Computed values

ScCuBaTe$_3$ (space group Cmcm, orthorhombic) by r²SCAN+rVV10 -> G 26 GPa, Young's modulus E 65 GPa
PdMn$_3$P$_4$ (space group P2$_1$/m, monoclinic) by r²SCAN -> G 86 GPa, Young's modulus E 208 GPa
Cu$_2$O$_5$Se (space group C2/c, monoclinic) by r²SCAN+U -> G 36 GPa, Young's modulus E 97 GPa
MoLaN$_3$ (space group Pna2$_1$, orthorhombic) by r²SCAN -> G 48 GPa, Young's modulus E 124 GPa
CrReO4 (space group P-1) by r²SCAN+U -> G 127 GPa, Young's modulus E 324 GPa
Ti$_4$PtN$_3$ (space group P6$_3$/mmc, hexagonal) by r²SCAN -> G 132.2 GPa, Young's modulus E 339 GPa
PdMnGe (space group Pnma, orthorhombic) by r²SCAN -> G 33 GPa, Young's modulus E 90 GPa
ZnCaS$_2$ (space group P3m1, trigonal) by r²SCAN -> G 26 GPa, Young's modulus E 69 GPa
RuCo$_2$Y$_2$ (space group C2/c, monoclinic) by r²SCAN -> G 27 GPa, Young's modulus E 74 GPa
Ruddlesden-Popper RuBa$_2$O$_4$ by r²SCAN -> G 58 GPa, Young's modulus E 149 GPa
Y5Bi3 (space group P63/mcm) by r²SCAN+rVV10 -> G 35.8 GPa, Young's modulus E 91 GPa
Cu$_2$La$_2$O$_5$ (space group Pnma, orthorhombic) by r²SCAN+U -> G 42 GPa, Young's modulus E 111 GPa
Ni$_3$Fe$_2$MgSb$_3$ (space group Imm2, orthorhombic) by r²SCAN -> G 52 GPa, Young's modulus E 135 GPa
TlPm4Se3 (space group I4/mmm) by r²SCAN+rVV10 -> G 41.4 GPa, Young's modulus E 105 GPa
GaSbTe (space group R-3m, rhombohedral) by r²SCAN+rVV10 -> G 14 GPa, Young's modulus E 35 GPa
SnFe$_6$ (space group R-3m, rhombohedral) by r²SCAN -> G 63 GPa, Young's modulus E 167 GPa
AlMn$_4$Ti$_4$ (space group Pmma, orthorhombic) by r²SCAN -> G 60 GPa, Young's modulus E 142 GPa
zircon-type CrYO$_4$ by r²SCAN+U -> G 50 GPa, Young's modulus E 134 GPa